| crystal | space group | functional | reflectivity for light of wavelength 450 nm [%] | reflectivity for light of wavelength 550 nm [%] | reflectivity for light of wavelength 633 nm [%] | reflectivity for light of wavelength 650 nm [%] |
|---|---|---|---|---|---|---|
| NbW | P4/nmm, no. 129 | DFT (r2SCAN) | 55 | 56 | 59 | 59 |
| Zr4NiZn | I422, no. 97 | DFT (r2SCAN) | 55 | 56 | 61 | 63 |
| SrAgPb2Cl8 | P2/m, no. 10 | r²SCAN+rVV10 | 10 | 12 | 11 | 11 |
| Sc5Zn4Al | P4/mmm | DFT (r2SCAN) | 49 | 52 | 54 | 54 |
| SrPd8Zn4 | I4/mmm, no. 139 | DFT (r2SCAN) | 52 | 54 | 58 | 58 |
| NiRu4P3 | P63mc | DFT (r2SCAN) | 48 | 48 | 49 | 50 |
| A15 V3Ga | Pm-3n | DFT (r2SCAN) | 56 | 58 | 56 | 55 |
| Ni2Sb3As | Pm, no. 6 | DFT (r2SCAN) | 62 | 62 | 61 | 61 |